Calculated properties

Task: estimate the HSE06 hybrid DFT result for a neutral niobium vacancy in TaNbRu4Rh2 (Pmm2) (32-atom cell).
Answer: density of states within about 0.4 eV of the Fermi energy 0.772 states/eV per atom

Q: What does r2SCAN meta-GGA give for a neutral strontium vacancy in SrCoSi (P4/nmm) (24-atom cell)?
A: The density of states within about 0.4 eV of the Fermi energy is 0.579 states/eV per atom.

Task: estimate the HSE06 hybrid DFT result for niobium incorporated on the titanium sublattice (next to 12 Ti) in Ti4Zn (I4/mmm) (1 in 20).
Answer: density of states within about 0.4 eV of the Fermi energy 0.790 states/eV per atom

Task: estimate the MS1 result for Mn substituting for Co in CoAl5 (I4/mcm) (1 in 4).
Answer: density of states within about 0.4 eV of the Fermi energy 0.380 states/eV per atom, DOS spin polarization near EF -13.55 %, total spin moment per cell 1.615 Bohr magnetons and maximum site-projected spin moment 1.683 Bohr magnetons

Task: estimate the vdW-DF result for ruthenium incorporated on the iridium sublattice in CaIr2RhAl4 (R-3m) (25% Ru).
Answer: density of states within about 0.4 eV of the Fermi energy 0.280 states/eV per atom

Task: estimate the DFT (PBEsol) result for a neutral potassium vacancy (site 2 of 2) in K3TiNb2O9 (P-3m1) (30-atom cell).
Answer: density of states within about 0.4 eV of the Fermi energy 0.457 states/eV per atom

Task: estimate the r2SCAN+rVV10 result for platinum incorporated on the gold sublattice in Au2Cu3 (P4/m) (1 in 12).
Answer: density of states within about 0.4 eV of the Fermi energy 0.265 states/eV per atom

Q: What does r2SCAN meta-GGA give for a neutral Mg vacancy in CaMg4Sn3 (P4/mmm) (32-atom cell)?
A: The density of states within about 0.4 eV of the Fermi energy is 0.204 states/eV per atom.

Task: estimate the r2SCAN+SOC result for sulfur incorporated on the nitrogen sublattice in Nb8N (P42/mnm) (1 in 4).
Answer: density of states within about 0.4 eV of the Fermi energy 0.818 states/eV per atom

Q: What does HSE06 hybrid DFT give for a neutral oxygen interstitial defect in Hf6GeAs2 (P31m) (27-atom cell)?
A: The density of states within about 0.4 eV of the Fermi energy is 0.313 states/eV per atom.

Q: What does DFT (PBEsol) give for a neutral tungsten-on-titanium antisite defect in Ti2WCu (P4/mmm) (32-atom cell)?
A: The density of states within about 0.4 eV of the Fermi energy is 0.966 states/eV per atom.

Task: estimate the r2SCAN meta-GGA result for Lu substituting for Ba in BaSrCa2Cu (P2/m) (1 in 6).
Answer: density of states within about 0.4 eV of the Fermi energy 0.972 states/eV per atom